Computed values

S$_{2}$Sc (C2/m, #12) by SevenNet-0 (machine-learned potential) -> volume 19.9 Å³/atom
ordered NbSe$_{0.75}$S$_{0.25}$ (P$\bar{6}$m2, #187), under an applied pressure of 10 GPa by DFT (r2SCAN) -> change in volume -5.660 %
HgZnSTe (I212121) by Stillinger-Weber (force field) -> shear modulus (Hill average) 23.98 GPa, Young's modulus (Hill average) 64.11 GPa, Poisson's ratio (Hill average) 0.337, longitudinal speed of sound in a polycrystal 3.817 km/s, transverse speed of sound in a polycrystal 1.895 km/s, elastic Debye temperature 212.5 K
ScCu4Cd (F-43m), +2.4% biaxial strain in the (110) plane by PET-MAD-S 1.6 (machine-learned potential) (remark: without LO-TO splitting) -> top optical phonon 292 cm-1